First-principles data

According to PBEsol, the band of the bend of CH bonded to two C and Ru (mixed with the C-C stretch of CH bonded to two C and Ru; the 2nd highest in wavenumber of 3 such; 3 modes per cell) at the reacting site before the step O-H* + O-Ru(EtCp)* → (O)2Ru* + EtCpH (earlier: Ru(EtCp)(dmpd) binds at O-H and loses dmpd as Hdmpd; dmpd = 2,4-dimethylpentadienyl) on a-SiO2 (4.1 OH/nm²) (1.5 nm² supercell) (remark: such values missed their lab check in r2SCAN+rVV10; one small patch, and a learned potential made the glass) has a harmonic vibrational frequency (intensity-weighted average) of 1018 1/cm.